With r²SCAN+rVV10, we obtain for the etch step *Y + *OH + HF(g) + H2O(g) → *Y-F + H2O(g) + H2O(g) (HF turning OH into H2O, with H2O as the proton's relay) on hydroxylated bixbyite Y2O3(111), with 3.1 bridging OH per nm² (cell area 1.94 nm²) an O–Y separation at the saddle point (longest of 3 bonds broken in the reaction) of 2.97 Å and a lower bound on the imaginary frequency of the transition state of 104 cm⁻¹.